crystal  space group  case  method  remark  result  lab value
Lu1 Po1  #194  -  TM  -  average DOS within approximately ±0.2 eV of the Fermi level 0.711 states/eV per atom  -
Co5 Si3 U1  #123  +2.25% biaxial strain in the (001) plane  PBEsol+SOC  -  average DOS within approximately ±0.2 eV of the Fermi level 1.474 states/eV per atom; maximum atom-resolved spin moment 1.185 Bohr magnetons; largest orbital moment magnitude on any atom 2.082 Bohr magnetons  -
NiCoAl2  P4/mmm  -  HLE17  -  average DOS within approximately ±0.2 eV of the Fermi level 0.310 states/eV per atom; ⟨v_F⟩ 6.751 10⁵ m/s; spin polarisation in the vicinity of the Fermi level -1.50 %; maximum atom-resolved spin moment 0.955 Bohr magnetons  -
Am1 I1 O1  -  2D slab  PBEsol  doubtful  average DOS within approximately ±0.2 eV of the Fermi level 1.782 states/eV per atom; spin polarisation in the vicinity of the Fermi level 100 %  -
InGa2  I4/mmm  +3% uniaxial strain along [100]  LDA  doubtful: the k-mesh, or the interpolation on it, may be too coarse  average DOS within approximately ±0.2 eV of the Fermi level 0.396 states/eV per atom; ⟨v_F⟩ 11.70 10⁵ m/s  -
Fe1 Pt1  #166  -  OFR2  -  average DOS within approximately ±0.2 eV of the Fermi level 0.764 states/eV per atom; ⟨v_F⟩ 4.522 10⁵ m/s; spin polarisation in the vicinity of the Fermi level -53.17 %; maximum atom-resolved spin moment 2.939 Bohr magnetons  Fe1 Pt1 (CuAuI type, P4/mmm): ordered moment = 2.8 μB (for Fe, 300 K, ordered, moment parallel to c, neutron diffraction)
Al4 Co2 Ir1  #166  on the lattice of Co2NiAl4  PBEsol  -  average DOS within approximately ±0.2 eV of the Fermi level 0.556 states/eV per atom; Hill-averaged shear modulus G_H 108.0 GPa; Young's modulus (Voigt–Reuss–Hill average) 275.6 GPa; single-crystal elastic constant C11 374.9 GPa; single-crystal elastic constant C12 141.3 GPa; single-crystal elastic constant C13 117.6 GPa  -
Cr3 Ge2 V3  #155  -  PBEsol  -  average DOS within approximately ±0.2 eV of the Fermi level 0.484 states/eV per atom  -
Co1 Mn1  #221  -  r²SCAN  -  average DOS within approximately ±0.2 eV of the Fermi level 0.744 states/eV per atom; ⟨v_F⟩ 3.585 10⁵ m/s; spin polarisation in the vicinity of the Fermi level 86.71 %; maximum atom-resolved spin moment 2.986 Bohr magnetons  -
Ir2Ni  P-3m1  -1.5% biaxial strain in the (11-20) plane  HSE12s  -  average DOS within approximately ±0.2 eV of the Fermi level 0.653 states/eV per atom; ⟨v_F⟩ 6.732 10⁵ m/s; strain energy 13.49 meV per atom; half-trace of the in-plane stress tensor (compression negative) -11.54 GPa  -
MoNi5  Cmmm  -  BLYP  -  average DOS within approximately ±0.2 eV of the Fermi level 0.887 states/eV per atom  -
BaBiF6  R-3m  at 4 GPa  optB88-vdW  -  average DOS within approximately ±0.2 eV of the Fermi level 0.384 states/eV per atom  -